DFT results

Task: estimate the GGA-PBEsol result for TaNbN2 (space group P-6m2).
Answer: electronic DOS in a window of about ±0.2 eV centered on the Fermi energy 0.084 states/eV per atom, G_VRH 242.9 GPa, E_VRH 592.4 GPa, stiffness matrix element C11 639.2 GPa, stiffness matrix element C12 220.5 GPa and stiffness matrix element C13 154.2 GPa

Q: What does r²SCAN give for the (0 1 0) surface plane of CdZn3S2Se2 (space group Cm, no. 8) (5.9-Å-thick slab)?
A: The ionization potential is 6.05 eV.

Q: What does HSE give for substitutional indium on the aluminum site (In_{Al}) in Sc9ZrAl2 (space group P4/mmm, no. 123) (site fraction 1/4)?
A: The substitutional energy is -0.32 eV.

Task: estimate the mBEEF result for neutral interstitial carbon (C_{i}) in MgLaSn (space group P63/mmc, no. 194) (36-atom supercell).
Answer: electronic DOS in a window of about ±0.4 eV centered on the Fermi energy 0.484 states/eV per atom

Q: What does HSE12s give for the (1 1 0) surface plane of Y3ZnGa2 (space group P4/mmm, no. 123) (9.9-Å-thick slab)?
A: The work function Φ is 3.64 eV.

Task: estimate the GGA-PBEsol result for K2AuI2Br3 (space group P1, no. 1) (remark: doubtful).
Answer: m_e* 0.14 m0

Task: estimate the SevenNet-0 (machine-learned potential) result for CoPd4Al5 (space group P4/mmm).
Answer: cell volume per atom 14.0 Å^3/atom

Task: estimate the HSE result for a (100)-oriented slab of MgLa2P2 (thickness ≈ 12 Å, indices referred to the ordered cell, Sc substituted for the outermost La).
Answer: electronic DOS in a window of about ±0.2 eV centered on the Fermi energy 0.413 states/eV per atom